## cyclo[CCHCHCH(O)CHCH](ads) on Ir(100)
rev-vdW-DF2 results
net QTAIM charge on the adsorbate: -0.73 e
ΔΦ_ads at an area of 1.19 nm² per adsorbate: -0.95 eV
highest-frequency harmonic mode of the adsorbate: 3069 cm^-1

## (CH3)2NNH2 adsorbed on Rh(111) precovered with 2.5 Me-amd per nm², 1.57 nm² cell, Me-amd: N,N'-dimethylacetamidinate
rev-vdW-DF2 results
net QTAIM charge on the adsorbate: 0.20 e
work function change upon adsorption, ΔΦ: -0.32 eV
highest-frequency harmonic mode of the adsorbate: 3307 cm^-1